DFT results

(0001) Mo<sub>3</sub>W surface (R-3m, no. 166), d<sub>slab</sub> = 5.5 Å by DFT-PBE → density of states within about 0.2 eV of the Fermi energy 1.126 states/eV per atom
niobium disilicide, (0001)-oriented slab, film thickness ~9 Å by DFT-PBEsol → density of states within about 0.2 eV of the Fermi energy 0.763 states/eV per atom
Ge<sub>3</sub>Si (Cm, no. 8) by DFT-PBEsol → length of lattice vector a 14.75 Å, length of lattice vector b 3.963 Å, cell parameter along the c axis 9.454 Å
Ge3SiO8 (C2), neutral O vacancy (site 4 of 4), 24-atom cell, from the pure elements by DFT-PBEsol (remark: doubtful: it includes the strain energy of another functional's geometry) → formation energy E<sub>f</sub> 3.16 eV